{"compound": "B1 Ga1 N2", "space_group": "#156", "system": "Pb_Ga (site 1 of 3), 1 in 12", "method": "DFT (LDA)", "remark": "doubtful: it includes the strain energy of another functional's geometry", "ΔE_sub [eV]": 6.2}
{"compound": "In2S3", "space_group": "R-3c", "method": "MACE-MPA-0 (machine-learned potential)", "stiffness matrix element C44 [GPa]": 17.75, "polycrystalline Poisson's ratio ν (Hill average)": 0.368, "polycrystalline longitudinal sound velocity [km s⁻¹]": 4.731, "transverse elastic wave velocity in the polycrystal [km s⁻¹]": 2.164, "Debye temperature from elastic constants [K]": 256.8}
{"compound": "ordered Ge0.1Si0.9", "space_group": "#8", "method": "DFT (PBEsol)", "compression modulus [GPa]": 91}
{"compound": "(001)-oriented baddeleyite-type TaNO surface", "system": "10.3 Å film", "method": "DFT (PBE)", "valence band maximum below the vacuum level [eV]": 6.9}
{"compound": "HfTiBr6Cl2", "space_group": "P2", "method": "PBE+D3(BJ)", "average Cl nearest-neighbor distance [angstrom]": 2.399, "average Br nearest-neighbor distance [angstrom]": 2.482}
{"compound": "ordered Sb2Se1.5Te1.5", "space_group": "#6", "system": "nanosheet, 2 layers", "method": "PBE+D3(BJ)", "cleavage energy [J/m2]": 0.5}
{"compound": "tungsten molybdenum vanadium sulfide (WMo2VS8)", "space_group": "#8", "system": "neutral Va_Mo (site 1 of 2), 24-atom cell", "method": "optB88-vdW", "electronic DOS in a window of about ±0.4 eV centered on the Fermi energy [states/eV per atom]": 0.292}
{"compound": "(10-10)-oriented ordered ZnS0.5Se0.5 surface", "space_group": "#186", "system": "10.3 Å film", "method": "DFT (PBE)", "valence band maximum below the vacuum level [eV]": 5.6}
{"compound": "In4GaAs5", "space_group": "Imm2", "system": "(100) surface, 8.6 Å film", "method": "DFT (PBEsol)", "valence band maximum below the vacuum level [eV]": 4.9}
{"compound": "Ga4Se3S", "space_group": "P3m1", "method": "r²SCAN+D3(BJ)", "computed maximum gap around the Fermi energy [eV]": 1.438, "computed gap between the highest occupied and lowest unoccupied levels [eV]": 1.438}
{"compound": "(110)-oriented ordered Hg0.5Mg0.5S surface", "space_group": "#123", "system": "5.3 Å film", "method": "DFT (PBEsol)", "average nearest-neighbor distance [angstrom]": 2.592, "slab thickness between the outermost nuclei [angstrom]": 3.031, "shortest interatomic distance d_min [angstrom]": 2.496}
{"compound": "ordered GaSe0.5S0.5", "space_group": "#156", "system": "nanosheet, 2 layers", "method": "HSE06@PBE", "remark": "doubtful", "electron affinity [eV]": 3.9}
{"compound": "intermetallic WAl5", "space_group": "#182", "system": "neutral v_W, 36-atom cell, Al-rich", "method": "PET-OMAD-S (machine-learned potential)", "defect formation enthalpy ΔHf [eV]": 1.6}
{"compound": "rock-salt zirconium mononitride", "system": "neutral N_i, 32-atom cell", "method": "DFT (LDA)", "electronic DOS in a window of about ±0.4 eV centered on the Fermi energy [states/eV per atom]": 0.329}
{"compound": "(10-10)-oriented hexagonal zinc(II) selenide surface", "system": "10.4 Å film", "method": "HSE06@PBE", "valence band maximum below the vacuum level [eV]": 6.3, "observed": "ZnSe (F-43m): ionisation energy 6.82 eV (vacuum-cleaved surface)"}
{"compound": "rutile VO2", "space_group": "P42/mnm", "system": "(100) surface, 9.2 Å film", "method": "DFT (r2SCAN)", "electronic DOS in a window of about ±0.2 eV centered on the Fermi energy [states/eV per atom]": 0.335, "spin polarization around the Fermi energy [%]": 100, "max. atomic spin moment ms [Bohr magnetons]": 1.137}
{"compound": "A15 Mo3Ga", "method": "DFT (PBE)", "electronic DOS in a window of about ±0.4 eV centered on the Fermi energy [states/eV per atom]": 0.464}
{"compound": "(110)-oriented intermetallic CoCuAl surface", "space_group": "#216", "system": "3.9 Å film", "method": "DFT (PBE)", "work function φ [eV]": 4.1}
{"compound": "Al2 B2 N3 P1", "space_group": "#8", "method": "DFT (PBEsol)", "shortest interatomic distance d_min [angstrom]": 1.479}
{"compound": "YAl2N3", "space_group": "P-3m1", "system": "(10-10) surface, 10.8 Å film", "method": "BLYP", "work function φ [eV]": 3.4}
{"compound": "ordered Ge0.5Si0.5O2", "space_group": "#20", "method": "PBE0", "computed energy gap [eV]": 7.1}
{"compound": "tin platinum sulfide (SnPt3S8)", "space_group": "#164", "system": "nanosheet, 1 layer", "method": "hybrid DFT (HSE06)", "electron affinity [eV]": 4.5}
{"compound": "(11-20)-oriented Pb4 S2 Sn1 Te3 surface", "space_group": "#166", "system": "4.4 Å film", "method": "DFT (r2SCAN)", "valence band maximum below the vacuum level [eV]": 4.9}
{"compound": "intermetallic Au2Ag7In2Sn", "space_group": "#38", "method": "PET-MAD-S 1.6 (machine-learned potential)", "compression modulus [GPa]": 77}
{"compound": "barium strontium titanium oxide (Ba2SrTi3O9)", "space_group": "#99", "system": "neutral v_Ti (site 3 of 3), 30-atom cell, from the pure elements", "method": "r²SCAN+rVV10", "remark": "doubtful: it includes the strain energy of another functional's geometry", "defect formation enthalpy ΔHf [eV]": 15.6}
{"compound": "Al5 As4 Ga1 P2", "space_group": "#8", "method": "DFT (PBE)", "shortest interatomic distance d_min [angstrom]": 2.395}
{"compound": "alpha-sodium thioantimonate", "method": "DFT (PBE)", "static dielectric constant κ": 13}
{"compound": "palladium nickel germanide (PdNiGe2)", "space_group": "#26", "system": "(010) slab, 5.9 Å film", "method": "DFT (LDA)", "average nearest-neighbor distance [angstrom]": 2.384, "slab thickness between the outermost nuclei [angstrom]": 4.657, "shortest interatomic distance d_min [angstrom]": 2.370}
{"compound": "copper antimony disulfide (CuSbS2)", "space_group": "#62", "system": "(100) slab, 12.0 Å film", "method": "DFT (PBEsol)", "computed minimum direct band gap [eV]": 0.414, "observed": "bulk CuSbS2 (Pnma): smallest direct gap 1.6 eV (300 K, optical absorption)"}
{"compound": "CdZnSe2", "space_group": "P3m1", "system": "(11-20) surface, 8.3 Å film", "method": "DFT (PBE)", "valence band maximum below the vacuum level [eV]": 5.8}
{"compound": "zinc-blende mercuric telluride", "system": "Au_Hg, 1 in 16", "method": "DFT (PBEsol)", "a [angstrom]": 6.500, "average of the 4 shortest interatomic distances from the doping site [angstrom]": 2.701, "volume change per atom [%]": -1.165}
{"compound": "Ge1 Mg1 O6 Ti2", "space_group": "#146", "method": "DFT (LDA)", "computed energy gap [eV]": 1.6}